Relaxed structures from a DFT study of these cases:
- tetrakis(ethylmethylamido)hafnium adsorbed on TiN(111), with a full layer of NH in the places of the next N
- the reaction N-H* + Hf(NEtMe)4 → N-Hf(NEtMe)3* + HNEtMe (Hf(NEtMe)4 = tetrakis(ethylmethylamido)hafnium) on TiN(111), with a full layer of NH in the places of the next N

They can include metastable forms and reference structures, such as a clean host or a free molecule. Learned potentials proposed many of the starting structures, and made any amorphous part.

A slab (C12H51HfN80O19Ti76), relaxed in r2SCAN+rVV10 with the first 76 atoms held:
239
Lattice="13.0203 0 0 -6.5102 11.2759 0 0 0 32.5" pbc="T T F"
O 1.713 0.198 6
O 6.853 0.791 6
O 11.992 1.385 6
O 4.112 1.978 6
O 9.251 2.572 6
O 1.37 3.165 6
O 6.51 3.759 6
O -1.371 4.352 6
O 3.769 4.946 6
O 8.909 5.539 6
O 1.028 6.132 6
O 6.168 6.726 6
O -1.713 7.32 6
O 3.426 7.913 6
O -4.454 8.506 6
O 0.685 9.1 6
O 5.825 9.693 6
O -2.056 10.287 6
O 3.084 10.88 6
Ti 3.426 0.396 6.95
Ti 8.566 0.989 6.95
Ti 0.685 1.583 6.95
Ti 5.825 2.176 6.95
Ti 10.964 2.77 6.95
Ti 3.084 3.363 6.95
Ti 8.223 3.956 6.95
Ti 0.343 4.55 6.95
Ti 5.482 5.143 6.95
Ti -2.398 5.737 6.95
Ti 2.741 6.33 6.95
Ti 7.881 6.924 6.95
Ti 0 7.517 6.95
Ti 5.14 8.111 6.95
Ti -2.741 8.704 6.95
Ti 2.398 9.298 6.95
Ti -5.482 9.891 6.95
Ti -0.343 10.485 6.95
Ti 4.797 11.078 6.95
N 0 0 8.17
N 5.14 0.594 8.17
N 10.279 1.187 8.17
N 2.398 1.78 8.17
N 7.538 2.374 8.17
N -0.343 2.967 8.17
N 4.797 3.561 8.17
N 9.936 4.154 8.17
N 2.056 4.748 8.17
N 7.195 5.341 8.17
N -0.685 5.935 8.17
N 4.454 6.528 8.17
N -3.426 7.122 8.17
N 1.713 7.715 8.17
N 6.853 8.309 8.17
N -1.028 8.902 8.17
N 4.112 9.496 8.17
N -3.769 10.089 8.17
N 1.371 10.682 8.17
Ti 1.713 0.198 9.389
Ti 6.853 0.791 9.389
Ti 11.992 1.385 9.389
Ti 4.112 1.978 9.389
Ti 9.251 2.572 9.389
Ti 1.37 3.165 9.389
Ti 6.51 3.759 9.389
Ti -1.371 4.352 9.389
Ti 3.769 4.946 9.389
Ti 8.909 5.539 9.389
Ti 1.028 6.132 9.389
Ti 6.168 6.726 9.389
Ti -1.713 7.32 9.389
Ti 3.426 7.913 9.389
Ti -4.454 8.506 9.389
Ti 0.685 9.1 9.389
Ti 5.825 9.693 9.389
Ti -2.056 10.287 9.389
Ti 3.084 10.88 9.389
N 3.426 0.396 10.609
N 8.566 0.988 10.609
N 0.687 1.582 10.609
N 5.825 2.176 10.609
N 10.964 2.769 10.609
N 3.084 3.362 10.61
N 8.223 3.956 10.609
N 0.344 4.55 10.61
N 5.482 5.143 10.61
N -2.399 5.737 10.609
N 2.741 6.33 10.611
N 7.882 6.923 10.609
N 0 7.517 10.61
N 5.139 8.11 10.61
N -2.741 8.703 10.609
N 2.399 9.297 10.61
N -5.481 9.891 10.61
N -0.342 10.483 10.61
N 4.797 11.077 10.609
Ti 5.141 0.592 11.829
Ti 10.279 1.185 11.828
Ti 2.4 1.781 11.836
Ti 7.539 2.373 11.832
Ti -0.342 2.964 11.831
Ti 4.797 3.558 11.832
Ti 9.936 4.153 11.829
Ti 2.058 4.745 11.834
Ti 7.197 5.34 11.828
Ti -0.687 5.934 11.83
Ti 4.455 6.527 11.835
Ti -3.424 7.121 11.835
Ti 1.715 7.714 11.834
Ti 6.855 8.307 11.829
Ti -1.029 8.901 11.834
Ti 4.111 9.493 11.835
Ti -3.768 10.088 11.83
Ti 1.371 10.681 11.831
Ti -6.508 11.274 11.829
N 1.712 0.197 13.05
N 6.853 0.79 13.049
N 11.994 1.384 13.047
N 9.251 2.571 13.048
N 6.511 3.757 13.048
N -1.371 4.353 13.047
N 1.029 6.132 13.05
N 6.17 6.726 13.046
N 5.828 9.693 13.047
N -2.057 10.285 13.049
N 4.112 1.98 13.052
N 1.373 3.164 13.055
N 3.766 4.944 13.054
N 8.909 5.537 13.05
N -1.714 7.318 13.054
N 3.424 7.911 13.057
N -4.455 8.507 13.05
N 0.687 9.099 13.051
N 3.082 10.878 13.05
Ti 3.431 0.391 14.275
Ti 8.568 0.987 14.281
Ti 0.688 1.584 14.289
Ti 5.826 2.171 14.281
Ti 10.96 2.77 14.271
Ti 3.084 3.367 14.301
Ti 8.223 3.956 14.282
Ti 0.348 4.546 14.277
Ti 5.486 5.138 14.271
Ti -2.397 5.735 14.289
Ti 2.742 6.332 14.297
Ti 7.877 6.921 14.278
Ti -0.007 7.514 14.282
Ti 5.141 8.11 14.281
Ti -2.743 8.702 14.287
Ti 2.398 9.294 14.295
Ti -5.482 9.89 14.284
Ti -0.341 10.484 14.276
Ti 4.801 11.084 14.273
N -0.35 2.966 15.34
N 4.12 9.5 15.341
N 0 0 15.357
N 5.141 0.591 15.354
N 10.281 1.186 15.351
N 2.401 1.775 15.356
N 7.539 2.371 15.354
N 4.804 3.56 15.355
N 9.938 4.152 15.357
N 2.055 4.749 15.366
N 7.193 5.339 15.354
N -0.68 5.928 15.351
N 4.46 6.527 15.351
N -3.431 7.121 15.351
N 1.705 7.711 15.358
N 6.851 8.307 15.356
N -1.028 8.903 15.354
N -3.768 10.088 15.357
N 1.37 10.681 15.358
H -0.002 0.005 16.371
H 5.137 0.594 16.369
H 10.282 1.189 16.366
H 2.44 1.728 16.369
H 7.541 2.371 16.368
H -0.406 2.978 16.351
H 4.843 3.572 16.369
H 9.933 4.143 16.372
H 2.013 4.795 16.383
H 7.194 5.343 16.369
H -0.646 5.882 16.363
H 4.521 6.484 16.362
H -3.463 7.127 16.364
H 1.625 7.703 16.37
H 6.857 8.303 16.371
H -1.032 8.948 16.367
H 4.171 9.535 16.351
H -3.772 10.107 16.371
H 1.342 10.708 16.372
H 1.177 2.88 17.594
H 3.356 7.822 17.646
H 2.631 9.406 17.714
H -2.208 6.241 17.82
H 3.425 3.543 17.898
H -0.967 7.475 17.9
H -3.143 8.481 18.346
C 2.965 8.567 18.345
H 4.054 5.922 18.364
H -0.118 3.668 18.512
C -1.674 6.908 18.519
C 0.922 3.336 18.561
H 4.914 9.455 18.677
H 0.487 9.652 18.811
C 3.185 4.011 18.868
N 1.803 4.451 18.86
N 1.821 8.012 19.042
H 5.183 4.806 19.133
C 4.149 5.153 19.136
C -2.684 7.876 19.133
H 0.992 2.542 19.324
C 4.09 9.037 19.264
N -0.914 6.109 19.463
H 3.328 3.223 19.629
H -2.349 4.563 19.586
C 0.96 9.045 19.6
Hf 1.112 6.208 19.672
H -3.485 7.349 19.655
H -2.202 8.55 19.845
H 4.478 8.203 19.853
H 3.752 9.812 19.954
H 3.956 5.612 20.112
C -1.732 5.201 20.239
H 0.144 8.599 20.188
H 1.492 9.726 20.278
H -1.104 4.539 20.843
H -2.411 5.716 20.933
H 1.286 3.963 21.612
N 1.539 6.044 21.66
H 2.2 7.996 21.928
C 1.446 4.766 22.338
C 1.926 7.132 22.542
H 2.375 4.534 22.882
H -0.061 7.855 23
H 0.622 4.719 23.064
H 2.836 6.849 23.098
C 0.843 7.55 23.534
H 1.182 8.387 24.147
H 0.577 6.733 24.206

A slab (C12H51HfN80O19Ti76), relaxed in r2SCAN+rVV10 with the first 76 atoms held:
239
Lattice="13.0203 0 0 -6.5102 11.2759 0 0 0 32.5" pbc="T T F"
O 1.713 0.198 6
O 6.853 0.791 6
O 11.992 1.385 6
O 4.112 1.978 6
O 9.251 2.572 6
O 1.37 3.165 6
O 6.51 3.759 6
O -1.371 4.352 6
O 3.769 4.946 6
O 8.909 5.539 6
O 1.028 6.132 6
O 6.168 6.726 6
O -1.713 7.32 6
O 3.426 7.913 6
O -4.454 8.506 6
O 0.685 9.1 6
O 5.825 9.693 6
O -2.056 10.287 6
O 3.084 10.88 6
Ti 3.426 0.396 6.95
Ti 8.566 0.989 6.95
Ti 0.685 1.583 6.95
Ti 5.825 2.176 6.95
Ti 10.964 2.77 6.95
Ti 3.084 3.363 6.95
Ti 8.223 3.956 6.95
Ti 0.343 4.55 6.95
Ti 5.482 5.143 6.95
Ti -2.398 5.737 6.95
Ti 2.741 6.33 6.95
Ti 7.881 6.924 6.95
Ti 0 7.517 6.95
Ti 5.14 8.111 6.95
Ti -2.741 8.704 6.95
Ti 2.398 9.298 6.95
Ti -5.482 9.891 6.95
Ti -0.343 10.485 6.95
Ti 4.797 11.078 6.95
N 0 0 8.17
N 5.14 0.594 8.17
N 10.279 1.187 8.17
N 2.398 1.78 8.17
N 7.538 2.374 8.17
N -0.343 2.967 8.17
N 4.797 3.561 8.17
N 9.936 4.154 8.17
N 2.056 4.748 8.17
N 7.195 5.341 8.17
N -0.685 5.935 8.17
N 4.454 6.528 8.17
N -3.426 7.122 8.17
N 1.713 7.715 8.17
N 6.853 8.309 8.17
N -1.028 8.902 8.17
N 4.112 9.496 8.17
N -3.769 10.089 8.17
N 1.371 10.682 8.17
Ti 1.713 0.198 9.389
Ti 6.853 0.791 9.389
Ti 11.992 1.385 9.389
Ti 4.112 1.978 9.389
Ti 9.251 2.572 9.389
Ti 1.37 3.165 9.389
Ti 6.51 3.759 9.389
Ti -1.371 4.352 9.389
Ti 3.769 4.946 9.389
Ti 8.909 5.539 9.389
Ti 1.028 6.132 9.389
Ti 6.168 6.726 9.389
Ti -1.713 7.32 9.389
Ti 3.426 7.913 9.389
Ti -4.454 8.506 9.389
Ti 0.685 9.1 9.389
Ti 5.825 9.693 9.389
Ti -2.056 10.287 9.389
Ti 3.084 10.88 9.389
N 3.426 0.395 10.609
N 8.566 0.989 10.608
N 0.686 1.583 10.61
N 5.825 2.176 10.609
N 10.965 2.77 10.61
N 3.083 3.362 10.61
N 8.224 3.956 10.609
N 0.343 4.55 10.611
N 5.481 5.143 10.61
N -2.398 5.736 10.61
N 2.741 6.329 10.611
N 7.882 6.923 10.61
N 0 7.515 10.611
N 5.139 8.11 10.608
N -2.741 8.703 10.61
N 2.399 9.297 10.609
N -5.482 9.89 10.609
N -0.342 10.484 10.609
N 4.797 11.077 10.609
Ti 5.14 0.593 11.828
Ti 10.28 1.187 11.829
Ti 2.399 1.781 11.835
Ti 7.54 2.372 11.832
Ti -0.342 2.967 11.835
Ti 4.798 3.558 11.831
Ti 9.936 4.153 11.832
Ti 2.057 4.745 11.835
Ti 7.195 5.339 11.828
Ti -0.687 5.933 11.835
Ti 4.457 6.528 11.833
Ti -3.423 7.118 11.836
Ti 1.716 7.716 11.83
Ti 6.854 8.307 11.83
Ti -1.029 8.901 11.833
Ti 4.111 9.493 11.834
Ti -3.77 10.087 11.829
Ti 1.372 10.682 11.829
Ti -6.51 11.273 11.829
N 1.712 0.195 13.048
N 6.854 0.791 13.048
N 11.993 1.383 13.048
N 9.251 2.571 13.049
N 6.511 3.758 13.048
N 1.028 6.132 13.05
N 6.168 6.726 13.048
N -4.454 8.506 13.05
N 0.687 9.099 13.048
N 5.826 9.693 13.049
N -2.057 10.285 13.047
N 3.083 10.88 13.05
N 4.112 1.98 13.051
N 1.372 3.166 13.057
N -1.37 4.354 13.055
N 3.768 4.944 13.051
N 8.911 5.537 13.052
N -1.715 7.316 13.056
N 3.426 7.913 13.053
Ti 3.432 0.388 14.274
Ti 8.568 0.989 14.283
Ti 0.687 1.581 14.282
Ti 5.825 2.173 14.279
Ti 10.962 2.769 14.275
Ti 3.083 3.364 14.298
Ti 8.221 3.956 14.281
Ti 0.348 4.546 14.294
Ti 5.482 5.142 14.275
Ti -2.393 5.735 14.302
Ti 2.742 6.337 14.284
Ti 7.875 6.921 14.275
Ti -0.004 7.514 14.278
Ti 5.14 8.113 14.283
Ti -2.74 8.7 14.289
Ti 2.397 9.297 14.288
Ti -5.482 9.89 14.285
Ti -0.339 10.486 14.274
Ti 4.799 11.082 14.277
N 2.4 1.769 15.344
N -1.024 8.907 15.343
N 4.116 9.499 15.345
N 0 0 15.357
N 5.141 0.591 15.351
N 10.281 1.187 15.355
N 7.537 2.374 15.354
N -0.344 2.963 15.354
N 4.8 3.561 15.356
N 9.934 4.149 15.356
N 2.057 4.754 15.358
N 7.193 5.341 15.354
N -0.681 5.934 15.364
N 4.456 6.527 15.353
N -3.432 7.12 15.355
N 1.707 7.713 15.355
N 6.852 8.307 15.356
N -3.768 10.088 15.357
N 1.37 10.681 15.357
H 13.013 0.003 16.372
H 5.141 0.591 16.366
H 10.282 1.185 16.37
H 2.395 1.712 16.355
H 7.536 2.372 16.369
H -0.396 2.951 16.367
H 4.855 3.569 16.369
H 9.914 4.112 16.369
H 2.095 4.839 16.37
H 7.197 5.34 16.369
H -0.607 5.934 16.379
H 4.489 6.507 16.366
H -3.502 7.108 16.367
H 1.648 7.725 16.368
H 6.857 8.298 16.371
H -0.998 8.943 16.354
H 4.137 9.525 16.357
H -3.766 10.087 16.372
H 1.354 10.695 16.372
H -1.853 7.474 17.569
H 3.221 3.126 17.657
H 1.485 3.221 17.748
H 3.333 7.641 17.79
H 2.683 9.265 17.821
H -2.239 5.141 17.946
H 4.493 5.105 18.274
C 2.391 3.319 18.353
H -0.407 3.535 18.515
C -1.335 7.522 18.537
H -0.584 8.311 18.473
C 3.06 8.456 18.471
H 5.09 9.208 18.461
N 2.491 4.681 18.849
C -1.721 5.203 18.918
N -0.716 6.248 18.864
H 2.332 1.258 19.023
C 3.863 5.044 19.176
C 4.315 8.95 19.189
H 11.114 3.085 19.324
C -1.13 3.851 19.271
H -2.079 7.817 19.296
N 1.989 8.001 19.336
C 2.388 2.262 19.453
Hf 1.217 6.122 19.536
H 1.115 9.915 19.563
H -2.496 5.468 19.658
H 3.903 6.029 19.661
H 4.116 9.84 19.787
H 4.337 4.335 19.869
H 4.717 8.18 19.853
H 3.294 2.311 20.06
H 1.531 2.4 20.116
H -0.625 3.884 20.242
C 1.439 9.053 20.169
H 0.561 8.693 20.715
H 2.148 9.422 20.921
N 1.008 5.806 21.542
H -0.922 6.615 21.641
H 2.728 4.651 21.72
C -0.126 6.28 22.311
C 2.049 5.216 22.367
H 3.333 6.951 22.495
H -0.54 5.48 22.944
H 0.12 7.123 22.974
H 1.602 4.48 23.057
C 2.859 6.233 23.169
H 3.639 5.739 23.753
H 2.228 6.791 23.864

A slab (H19N76O19Ti76), relaxed in r2SCAN+rVV10 with the first 76 atoms held:
190
Lattice="13.0203 0 0 -6.5102 11.2759 0 0 0 32.5" pbc="T T F"
O 1.713 0.198 6
O 6.853 0.791 6
O 11.992 1.385 6
O 4.112 1.978 6
O 9.251 2.572 6
O 1.37 3.165 6
O 6.51 3.759 6
O -1.371 4.352 6
O 3.769 4.946 6
O 8.909 5.539 6
O 1.028 6.132 6
O 6.168 6.726 6
O -1.713 7.32 6
O 3.426 7.913 6
O -4.454 8.506 6
O 0.685 9.1 6
O 5.825 9.693 6
O -2.056 10.287 6
O 3.084 10.88 6
Ti 3.426 0.396 6.95
Ti 8.566 0.989 6.95
Ti 0.685 1.583 6.95
Ti 5.825 2.176 6.95
Ti 10.964 2.77 6.95
Ti 3.084 3.363 6.95
Ti 8.223 3.956 6.95
Ti 0.343 4.55 6.95
Ti 5.482 5.143 6.95
Ti -2.398 5.737 6.95
Ti 2.741 6.33 6.95
Ti 7.881 6.924 6.95
Ti 0 7.517 6.95
Ti 5.14 8.111 6.95
Ti -2.741 8.704 6.95
Ti 2.398 9.298 6.95
Ti -5.482 9.891 6.95
Ti -0.343 10.485 6.95
Ti 4.797 11.078 6.95
N 0 0 8.17
N 5.14 0.594 8.17
N 10.279 1.187 8.17
N 2.398 1.78 8.17
N 7.538 2.374 8.17
N -0.343 2.967 8.17
N 4.797 3.561 8.17
N 9.936 4.154 8.17
N 2.056 4.748 8.17
N 7.195 5.341 8.17
N -0.685 5.935 8.17
N 4.454 6.528 8.17
N -3.426 7.122 8.17
N 1.713 7.715 8.17
N 6.853 8.309 8.17
N -1.028 8.902 8.17
N 4.112 9.496 8.17
N -3.769 10.089 8.17
N 1.371 10.682 8.17
Ti 1.713 0.198 9.389
Ti 6.853 0.791 9.389
Ti 11.992 1.385 9.389
Ti 4.112 1.978 9.389
Ti 9.251 2.572 9.389
Ti 1.37 3.165 9.389
Ti 6.51 3.759 9.389
Ti -1.371 4.352 9.389
Ti 3.769 4.946 9.389
Ti 8.909 5.539 9.389
Ti 1.028 6.132 9.389
Ti 6.168 6.726 9.389
Ti -1.713 7.32 9.389
Ti 3.426 7.913 9.389
Ti -4.454 8.506 9.389
Ti 0.685 9.1 9.389
Ti 5.825 9.693 9.389
Ti -2.056 10.287 9.389
Ti 3.084 10.88 9.389
N 3.426 0.395 10.61
N 8.566 0.989 10.609
N 0.685 1.581 10.608
N 5.825 2.175 10.609
N 10.964 2.769 10.609
N 3.084 3.363 10.608
N 8.223 3.956 10.608
N 0.343 4.549 10.609
N 5.483 5.143 10.609
N -2.398 5.736 10.61
N 2.741 6.33 10.608
N 7.881 6.923 10.609
N 0 7.517 10.608
N 5.14 8.11 10.609
N -2.741 8.703 10.608
N 2.398 9.297 10.61
N -5.482 9.891 10.609
N -0.342 10.484 10.608
N 4.797 11.078 10.608
Ti 5.14 0.593 11.831
Ti 10.279 1.187 11.831
Ti 2.399 1.779 11.832
Ti 7.54 2.372 11.83
Ti -0.342 2.967 11.831
Ti 4.798 3.559 11.831
Ti 9.937 4.152 11.832
Ti 2.057 4.746 11.832
Ti 7.196 5.34 11.831
Ti -0.684 5.933 11.831
Ti 4.456 6.527 11.831
Ti -3.424 7.12 11.832
Ti 1.715 7.714 11.83
Ti 6.853 8.307 11.831
Ti -1.028 8.902 11.832
Ti 4.111 9.495 11.833
Ti -3.769 10.088 11.831
Ti 1.371 10.681 11.832
Ti -6.51 11.274 11.831
N 1.713 0.197 13.049
N 4.112 1.978 13.049
N 6.51 3.758 13.05
N -1.37 4.351 13.049
N 6.168 6.725 13.05
N 3.426 7.912 13.05
N 0.686 9.099 13.05
N 6.853 0.791 13.05
N 11.992 1.384 13.05
N 9.252 2.571 13.05
N 1.371 3.165 13.051
N 3.769 4.945 13.05
N 8.909 5.539 13.05
N 1.028 6.132 13.051
N -1.713 7.319 13.051
N -4.454 8.506 13.051
N 5.826 9.693 13.05
N -2.056 10.286 13.051
N 3.084 10.88 13.05
Ti 3.429 0.394 14.281
Ti 8.568 0.988 14.281
Ti 0.688 1.581 14.283
Ti 5.826 2.175 14.281
Ti 10.965 2.768 14.282
Ti 3.085 3.362 14.283
Ti 8.224 3.954 14.283
Ti 0.344 4.547 14.283
Ti 5.482 5.144 14.283
Ti -2.396 5.736 14.283
Ti 2.741 6.331 14.282
Ti 7.881 6.922 14.282
Ti -0.001 7.516 14.281
Ti 5.14 8.111 14.28
Ti -2.74 8.703 14.285
Ti 2.398 9.296 14.283
Ti -5.481 9.891 14.284
Ti -0.341 10.485 14.284
Ti 4.797 11.076 14.283
N 0.001 -0.001 15.354
N 5.141 0.593 15.354
N 10.28 1.186 15.354
N 2.399 1.78 15.354
N 7.539 2.374 15.353
N -0.342 2.966 15.354
N 4.797 3.561 15.354
N 9.937 4.153 15.354
N 2.056 4.747 15.353
N 7.196 5.34 15.353
N -0.685 5.934 15.354
N 4.455 6.527 15.353
N -3.426 7.121 15.353
N 1.714 7.714 15.354
N 6.853 8.308 15.353
N -1.027 8.901 15.354
N 4.112 9.495 15.353
N -3.768 10.088 15.354
N 1.371 10.681 15.354
H 13.017 0.002 16.368
H 5.139 0.595 16.369
H 10.279 1.187 16.368
H 2.4 1.778 16.368
H 7.536 2.372 16.368
H -0.345 2.965 16.368
H 4.799 3.558 16.368
H 9.936 4.152 16.368
H 2.057 4.749 16.368
H 7.195 5.338 16.368
H -0.683 5.934 16.368
H 4.452 6.529 16.368
H -3.43 7.12 16.368
H 1.711 7.714 16.369
H 6.85 8.306 16.368
H -1.026 8.902 16.368
H 4.11 9.494 16.368
H -3.77 10.09 16.368
H 1.371 10.684 16.369

A slab (C9H42HfN79O19Ti76), relaxed in r2SCAN+rVV10 with the first 76 atoms held:
226
Lattice="13.0203 0 0 -6.5102 11.2759 0 0 0 32.5" pbc="T T F"
O 1.713 0.198 6
O 6.853 0.791 6
O 11.992 1.385 6
O 4.112 1.978 6
O 9.251 2.572 6
O 1.371 3.165 6
O 6.51 3.759 6
O -1.371 4.352 6
O 3.769 4.946 6
O 8.909 5.539 6
O 1.028 6.133 6
O 6.168 6.726 6
O -1.713 7.319 6
O 3.426 7.913 6
O -4.454 8.506 6
O 0.685 9.1 6
O 5.825 9.693 6
O -2.056 10.287 6
O 3.084 10.88 6
Ti 3.426 0.396 6.95
Ti 8.566 0.989 6.95
Ti 0.685 1.583 6.95
Ti 5.825 2.176 6.95
Ti 10.964 2.769 6.95
Ti 3.084 3.363 6.95
Ti 8.223 3.957 6.95
Ti 0.343 4.55 6.95
Ti 5.482 5.143 6.95
Ti -2.399 5.737 6.95
Ti 2.741 6.33 6.95
Ti 7.881 6.924 6.95
Ti 0 7.517 6.95
Ti 5.14 8.111 6.95
Ti -2.741 8.704 6.95
Ti 2.398 9.298 6.95
Ti -5.482 9.891 6.95
Ti -0.343 10.485 6.95
Ti 4.797 11.078 6.95
N 0 0 8.17
N 5.14 0.594 8.17
N 10.279 1.187 8.17
N 2.399 1.78 8.17
N 7.538 2.374 8.17
N -0.343 2.967 8.17
N 4.797 3.561 8.17
N 9.937 4.154 8.17
N 2.056 4.748 8.17
N 7.195 5.341 8.17
N -0.685 5.935 8.17
N 4.454 6.528 8.17
N -3.426 7.122 8.17
N 1.713 7.715 8.17
N 6.853 8.309 8.17
N -1.028 8.902 8.17
N 4.112 9.495 8.17
N -3.769 10.089 8.17
N 1.371 10.682 8.17
Ti 1.713 0.198 9.389
Ti 6.853 0.791 9.389
Ti 11.992 1.385 9.389
Ti 4.112 1.978 9.389
Ti 9.251 2.572 9.389
Ti 1.371 3.165 9.389
Ti 6.51 3.759 9.389
Ti -1.371 4.352 9.389
Ti 3.769 4.946 9.389
Ti 8.909 5.539 9.389
Ti 1.028 6.133 9.389
Ti 6.168 6.726 9.389
Ti -1.713 7.319 9.389
Ti 3.426 7.913 9.389
Ti -4.454 8.506 9.389
Ti 0.685 9.1 9.389
Ti 5.825 9.693 9.389
Ti -2.056 10.287 9.389
Ti 3.084 10.88 9.389
N 3.428 0.395 10.606
N 8.569 0.99 10.607
N 0.685 1.583 10.609
N 5.828 2.177 10.608
N 10.964 2.768 10.609
N 3.089 3.363 10.609
N 8.225 3.957 10.609
N 0.342 4.55 10.61
N 5.481 5.146 10.609
N -2.399 5.738 10.609
N 2.739 6.33 10.614
N 7.879 6.925 10.608
N 0 7.513 10.613
N 5.14 8.111 10.61
N -2.741 8.704 10.613
N 2.398 9.293 10.615
N -5.484 9.891 10.609
N -0.341 10.48 10.611
N 4.795 11.076 10.609
Ti 5.14 0.592 11.819
Ti 10.279 1.181 11.839
Ti 2.403 1.78 11.822
Ti 7.544 2.369 11.832
Ti -0.347 2.963 11.826
Ti 4.808 3.565 11.836
Ti 9.942 4.15 11.829
Ti 2.06 4.739 11.827
Ti 7.194 5.343 11.821
Ti -0.69 5.927 11.844
Ti 4.45 6.531 11.833
Ti -3.436 7.12 11.828
Ti 1.709 7.717 11.841
Ti 6.854 8.307 11.834
Ti -1.021 8.899 11.836
Ti 4.113 9.493 11.835
Ti -3.772 10.096 11.831
Ti 1.376 10.691 11.821
Ti 6.505 11.273 11.828
N 1.71 0.204 13.045
N 6.857 0.79 13.046
N 11.988 1.385 13.047
N 4.112 1.979 13.045
N 9.256 2.568 13.047
N 1.368 3.172 13.039
N 6.522 3.762 13.046
N 8.918 5.543 13.042
N -2.057 10.289 13.042
N -1.375 4.341 13.053
N 3.768 4.946 13.053
N 1.024 6.133 13.057
N 6.169 6.727 13.051
N -1.709 7.32 13.055
N 3.425 7.91 13.057
N -4.455 8.508 13.05
N 0.681 9.083 13.057
N 5.822 9.695 13.054
N 3.081 10.877 13.057
Ti 0.697 1.581 14.236
Ti 8.214 3.962 14.233
Ti 3.433 0.396 14.279
Ti 8.578 0.993 14.3
Ti 5.831 2.176 14.274
Ti 10.959 2.764 14.27
Ti 3.086 3.37 14.294
Ti 0.343 4.566 14.276
Ti 5.49 5.145 14.278
Ti -2.382 5.757 14.285
Ti 2.743 6.315 14.296
Ti 7.883 6.926 14.293
Ti 5.138 8.113 14.295
Ti -2.751 8.697 14.281
Ti 2.394 9.291 14.285
Ti -5.483 9.894 14.278
Ti -0.337 10.483 14.264
Ti 4.8 11.086 14.296
Ti -0.029 7.45 14.383
N 5.144 0.593 15.346
N 2.395 1.78 15.336
N 7.547 2.386 15.34
N 4.807 3.556 15.348
N 2.072 4.74 15.342
N -3.439 7.13 15.347
N -1.031 8.917 15.332
N 0.004 0.021 15.353
N 10.282 1.189 15.36
N -0.373 3.008 15.434
N 10.012 4.185 15.45
N 7.209 5.334 15.352
N -0.702 5.894 15.374
N 4.462 6.527 15.355
N 1.713 7.709 15.368
N 6.852 8.313 15.355
N 4.111 9.495 15.357
N -3.767 10.095 15.35
N 1.367 10.683 15.351
H -0.099 2.448 16.243
H 9.36 4.081 16.226
H 2.42 1.758 16.348
H 1.797 4.715 16.328
H -1.088 9.024 16.337
H 5.153 0.601 16.361
H 10.37 1.31 16.365
H 7.489 2.371 16.352
H 4.781 3.567 16.363
H 7.151 5.337 16.365
H 4.443 6.511 16.37
H -3.351 7.006 16.354
H 1.749 7.695 16.383
H 6.877 8.296 16.37
H 4.109 9.525 16.372
H -3.767 10.075 16.365
H 1.37 10.688 16.366
H -6.46 11.226 16.365
Hf -1.282 4.535 17.047
H -0.747 7.539 17.406
H 8.939 1.867 17.825
H 0.961 2.275 17.835
H 8.667 3.611 17.752
H 2.423 3.281 17.869
H -2.282 8.226 17.949
H 11.962 0.638 18.037
N 0.591 4.347 18.009
H 8.205 6.079 18.048
N 10.675 3.088 18.196
N -2.044 6.113 18.204
H 0.798 6.418 18.205
C -1.518 7.461 18.172
C 9.25 2.833 18.257
C 1.399 3.178 18.273
H 2.247 5.509 18.584
C 1.148 5.507 18.698
H -4.325 7.654 18.674
H 10.43 0.372 18.869
C 8.626 6.591 18.918
C 11.421 0.821 18.97
H -1.07 7.736 19.142
C 11.338 2.324 19.246
H 8.898 2.833 19.302
H 1.507 2.97 19.348
C -3.03 5.996 19.271
H -0.678 2.717 19.396
H 9.868 4.944 19.526
H 7.924 6.487 19.75
H 11.942 0.3 19.777
H 10.808 2.474 20.203
C 0.791 5.583 20.18
H -2.653 6.5 20.178
H -0.294 5.623 20.291
H 1.225 6.473 20.643
H 1.158 4.713 20.728
